compound	case	method	remark	O 1s binding energy shift without final-state effects, relative to the O average in the defect-free film [eV]	initial-state O 1s core-level shift (CLS) from the same atom's binding energy in the pristine structure [eV]
amorphous In-Zn mixed oxide with a molar In-to-Zn ratio of 1:2	O atom (bonded to 2 In and 1 Zn; 3.66 Å from the defect) at an O vacancy with two H 4.1 and 4.2 Å away (charge 0; as two H on metals; the missing O was bonded to 4 In; the metals nearest to the vacant site are In at 2.3 Å, In at 2.6 Å, In at 2.6 Å, In at 2.8 Å and Zn at 3.0 Å)	r2SCAN	not checked against measurements; a learned potential made the glass; with the core hole its sign may differ	-0.50	-0.04